Calculated properties

* Mn3Fe4 (R3), Ni substituting for Fe (site 2 of 2), 1 in 20: r2SCAN+rVV10 (remark: doubtful: it includes the strain energy of another functional's geometry) substitution energy -3.0 eV
* Cd1 Cl6 Cr1 Tl1(11-20) surface (P312, No. 149), 6.5 Å film: r2SCAN surface energy 0.2 J/m²
* Ag12 Au1 Sn6 (R-3, No. 148), neutral oxygen at an interstitial site, 38-atom cell, from the pure elements: HSE06 (remark: doubtful: it includes the strain energy of another functional's geometry) formation energy 1.2 eV
* Nb1 Ru6 Ta2 Ti3 (P4mm, No. 99), zirconium at the tantalum position (site 2 of 2), 1 in 4: TM density of states within about 0.4 eV of the Fermi level 0.938 states/eV per atom
* Hf1 In1 Nb1 (I4mm, No. 107), neutral hafnium antisite on the indium site, 27-atom cell, from the pure elements: HSE06 (remark: doubtful: it includes the strain energy of another functional's geometry) formation energy 0.0 eV
* Ba2 S3 Sr1(10-10) surface (P-3m1, No. 164), 11.4 Å film: AM05 ionization potential 3.1 eV
* 1T-PtS<sub>2</sub>, cobalt at the platinum position, 1 in 9: HSE06 calculated widest gap near the Fermi level 0.744 eV, calculated gap between filled and empty levels 0.000 eV [experimental value: undoped PtS2 (P-3m1): band gap = 0.95 eV (layer-type structure)]
* K2 Pd1 Te2 (Immm, No. 71): HSE06 (remark: doubtful: it includes the strain energy of another functional's geometry) formation energy -1.0 eV per atom